CdZn2Sn3O9 (P3c1) / DFT-r2SCAN / density 7.06 g/cm³ / energy above competing phases 42 meV/atom / cohesive energy 4.31 eV/atom
As₄CdHg (Pc) / r2SCAN+rVV10 / density 6.28 g/cm³ / energy above competing phases 40 meV/atom / cohesive energy 2.41 eV/atom
Bi₃S₆Sc (Ia-3) / r2SCAN+rVV10 / density 5.55 g/cm³ / energy above competing phases 53 meV/atom / cohesive energy 3.85 eV/atom
CoO₄Os (C2/m) / DFT-r2SCAN / density 9.13 g/cm³ / cohesive energy 5.22 eV/atom
Ge₈V₇Zr₈ (P-4m2) / DFT-r2SCAN / density 6.81 g/cm³ / cohesive energy 5.43 eV/atom / states at Fermi level 0.443 per eV per atom
Ga23Ge2As12P11 (P3m1), no spin / DFT-HSE06 / density 4.75 g/cm³
CsSc₃Te₄ (R-3m) / r2SCAN+rVV10 / density 5.39 g/cm³ / energy above competing phases 37 meV/atom / cohesive energy 4.32 eV/atom / states at Fermi level 0.53 per eV per atom
Bi₅IrLa₃O₂₄Sc₇ (P1) / DFT-r2SCAN / density 7.45 g/cm³ / energy above competing phases 49 meV/atom / cohesive energy 5.98 eV/atom
O₆PbTi₂ (C2/m) / r2SCAN+U / density 6.09 g/cm³ / energy above competing phases 19 meV/atom
Ag16Be8Ge7RuO32 (I-4) / DFT-HSE06 / density 6.35 g/cm³ / energy above competing phases 59 meV/atom
Co₂FeSn₃ (Cmmm) / DFT-PBEsol / density 8.80 g/cm³ / states at Fermi level 0.97 per eV per atom
B₁₀CaLi (Cmmm) / DFT-r2SCAN / density 2.29 g/cm³ / cohesive energy 5.73 eV/atom / states at Fermi level 0.078 per eV per atom
ThFe2Ga2C (P4/mmm) / DFT-r2SCAN / density 9.18 g/cm³ / energy above competing phases 111 meV/atom / cohesive energy 5.02 eV/atom / states at Fermi level 0.33 per eV per atom
Co₃IrSi₈ (Pm-3m) / DFT-r2SCAN / density 6.23 g/cm³ / energy above competing phases 30 meV/atom / cohesive energy 5.31 eV/atom / states at Fermi level 0.33 per eV per atom
Ba₃₅O₃₆Zn (P1) / r2SCAN0 / density 6.21 g/cm³ / energy above competing phases 41 meV/atom
Cu₄Lu₅N₂₀Zr₁₀ (C2/m) / DFT-r2SCAN / density 7.29 g/cm³ / energy above competing phases 66 meV/atom / cohesive energy 6.41 eV/atom / states at Fermi level 0.28 per eV per atom
Hf₃N₄ (Pnma) / DFT-r2SCAN / density 11.97 g/cm³ / energy above competing phases 83 meV/atom / cohesive energy 7.25 eV/atom [lab value: Hf3N4 (cubic (c-Hf3N4), I-43d): density 13.06 g/cm³]
Ge₂Li₂Th (P2₁/m) / DFT-r2SCAN / density 6.87 g/cm³ / energy above competing phases -5 meV/atom / cohesive energy 3.97 eV/atom / states at Fermi level 0.09 per eV per atom
AsBa₄HfS₂₃Sc₇Zr₄ (P1) / r2SCAN+rVV10 / density 3.47 g/cm³ / energy above competing phases 27 meV/atom / cohesive energy 5.68 eV/atom
Bi₁₆Cu₄Li₆Mg₅Ni₁₄ (R-3m) / r2SCAN+rVV10 / density 8.90 g/cm³ / energy above competing phases 66 meV/atom / cohesive energy 3.35 eV/atom / states at Fermi level 0.42 per eV per atom
MgAgAl (Cmcm) / DFT-r2SCAN / density 4.89 g/cm³ / energy above competing phases -11 meV/atom / cohesive energy 2.88 eV/atom / states at Fermi level 0.21 per eV per atom
Cu₃Na₂P₂Rb (R-3m) / DFT-r2SCAN / density 3.93 g/cm³ / energy above competing phases -21 meV/atom / cohesive energy 3.09 eV/atom
CdO₂Sr (R-3m) / DFT-r2SCAN / density 6.49 g/cm³ / energy above competing phases 23 meV/atom / cohesive energy 4.24 eV/atom
Co₇F₁₆Sr (Fm-3m) / DFT-HSE06 / density 5.03 g/cm³ / energy above competing phases 109 meV/atom
CaGe₂O₅ (Pbca) / DFT-r2SCAN / density 5.08 g/cm³ / energy above competing phases 86 meV/atom / cohesive energy 5.20 eV/atom [lab value: CaGe2O5 (phase not stated): density 4.86 g/cm³]
O₃₂Sm₂Sr₂₉ (I4/mmm) / DFT-r2SCAN / density 5.11 g/cm³
Sc3ZrN4 (Pm-3m) / DFT-r2SCAN / density 5.09 g/cm³ / energy above competing phases -5 meV/atom / cohesive energy 6.78 eV/atom / states at Fermi level 0.13 per eV per atom
ZrPdSi (Pnma) / DFT-r2SCAN / density 7.61 g/cm³ / energy above competing phases -110 meV/atom / cohesive energy 5.86 eV/atom / states at Fermi level 0.07 per eV per atom
Cu₃Hg₂Pd₂ (Cmcm) / DFT-r2SCAN / density 12.52 g/cm³ / energy above competing phases 40 meV/atom / cohesive energy 3.06 eV/atom / states at Fermi level 0.29 per eV per atom
AsSi₃Ti₂ (Cmcm) / DFT-r2SCAN / density 4.71 g/cm³ / cohesive energy 4.98 eV/atom / states at Fermi level 0.252 per eV per atom
VSbO5 (P212121) / r2SCAN+U+rVV10 / density 3.99 g/cm³ / energy above competing phases 12 meV/atom
Bi₃₀CrGdS₈Se₄₀ (P1) / r2SCAN+rVV10 / density 6.87 g/cm³ / energy above competing phases 70 meV/atom / cohesive energy 3.17 eV/atom